First-principles data

Q: What does LDA give for rhombohedral Ni2Se3 (R-3) (remark: doubtful: it includes the strain energy of another functional's geometry)?
A: The formation energy per atom is -0.32 eV per atom.

Q: What does r2SCAN give for Cd2AlIn3Se8 (R-3m)?
A: The formation energy per atom is -0.76 eV per atom.

Q: What does LDA give for orthorhombic Be2Ag4SiGeTe8 (Amm2) (remark: doubtful: it includes the strain energy of another functional's geometry)?
A: The formation energy per atom is -0.03 eV per atom.

Q: What does SevenNet-l3i5 (machine-learned potential) give for hexagonal CaH2 (relaxed from Cmcm)?
A: The formation energy per atom is -0.49 eV per atom.
Measurements on CaH2 (Pnma) find a formation enthalpy of -186.2 kJ/mol, or -0.6433 eV/atom (298 K).

Task: estimate the SevenNet-l3i5+D3(BJ) (machine-learned potential) result for triclinic C14H10N4 (P-1).
Answer: formation energy per atom 0.03 eV per atom

Task: estimate the optB88-vdW result for monoclinic Zn2HgO3 (C2/m) (remark: doubtful: it includes the strain energy of another functional's geometry).
Answer: formation energy per atom -1.22 eV per atom

Q: What does HSE06 give for tetragonal Li2ZnGeS4 (I-42m)?
A: The formation energy per atom is -0.98 eV per atom.

Q: What does MACE-MPA-0 (machine-learned potential) give for monoclinic Pd2Co3In2 (C2/m)?
A: The formation energy per atom is 0.02 eV per atom.

Task: estimate the PET-MAD-S 1.6 (machine-learned potential) result for trigonal Sc2AuAl3 (P3m1).
Answer: formation energy per atom -0.64 eV per atom

Task: estimate the PBEsol result for hexagonal Sr2AuCuP2 (P-6m2).
Answer: formation energy per atom -0.89 eV per atom

Q: What does LDA give for trigonal PbBPO5 (P3_221)?
A: The formation energy per atom is -2.46 eV per atom.

Task: estimate the optB88-vdW result for trigonal Ta2Pt2Se5Te3 (P3m1) (remark: doubtful: it includes the strain energy of another functional's geometry).
Answer: formation energy per atom -0.38 eV per atom

Task: estimate the PBEsol result for orthorhombic InBi3Se2Te4 (Imm2).
Answer: formation energy per atom -0.12 eV per atom

Task: estimate the PET-OMat-S (machine-learned potential) result for tetragonal Fe3Pd5 (P4/mmm).
Answer: formation energy per atom -0.10 eV per atom

Task: estimate the rev-vdW-DF2 result for orthorhombic MgHg2ZnO4 (Pmm2).
Answer: formation energy per atom -1.10 eV per atom

Task: estimate the HSE06 result for trigonal Cd7HgS6Se2 (P3m1).
Answer: formation energy per atom -0.68 eV per atom

Task: estimate the r2SCAN result for Zr5Bi4 (P63/mcm).
Answer: formation energy per atom -0.40 eV per atom

Task: estimate the PET-OMAD-S+D3(BJ) (machine-learned potential) result for tetragonal AuInGeS4 (I-4).
Answer: formation energy per atom -0.39 eV per atom

Task: estimate the MACE-MPA-0 (machine-learned potential) result for tetragonal Hf5Ru4Co (P4/mmm).
Answer: formation energy per atom -0.72 eV per atom

Task: estimate the vdW-DF3-opt2 result for tetragonal Ba2BiH (P4/nmm).
Answer: formation energy per atom -0.93 eV per atom

Task: estimate the r2SCAN result for tetragonal LaLuAl2O6 (P4/mmm).
Answer: formation energy per atom -3.57 eV per atom

Q: What does vdW-DF2 give for tetragonal In4AlP3Sb2 (I-4m2)?
A: The formation energy per atom is -0.20 eV per atom.

Q: What does PBEsol+D3(BJ) give for monoclinic Sr5BiPO2 (Cm) (remark: doubtful: it includes the strain energy of another functional's geometry)?
A: The formation energy per atom is -1.92 eV per atom.

Task: estimate the PBEsol result for monoclinic PbSn4Se5 (C2/m).
Answer: formation energy per atom -0.46 eV per atom

Task: estimate the MACE-MPA-0 (machine-learned potential) result for hexagonal Y2TiPd6 (P6/mmm).
Answer: formation energy per atom -0.53 eV per atom

Q: What does BEEF-vdW give for In2LaPt (Cmcm)?
A: The formation energy per atom is -0.73 eV per atom.

Q: What does r2SCAN give for YMnRh2 (Pmmm) (remark: doubtful: it includes the strain energy of another functional's geometry)?
A: The formation energy per atom is -0.64 eV per atom.

Task: estimate the BLYP result for tetragonal CaCu6Si2 (P4/mmm) (remark: doubtful: it includes the strain energy of another functional's geometry).
Answer: formation energy per atom -0.12 eV per atom

Q: What does r²SCAN+D3(BJ) give for tetragonal MgCuO2 (I4mm) (remark: doubtful)?
A: The formation energy per atom is -1.59 eV per atom.

Task: estimate the r²SCAN-L result for monoclinic Sn3GeSe4 (P2/c).
Answer: formation energy per atom -0.35 eV per atom

Task: estimate the PET-OMat-S+D3(BJ) (machine-learned potential) result for triclinic HfZr2S5Te (P1) (56% unlike-species pairs, P1 ordering).
Answer: formation energy per atom -1.53 eV per atom

Q: What does r2SCAN give for monoclinic Hf3RhCo4Ir4 (P2/m)?
A: The formation energy per atom is -0.54 eV per atom.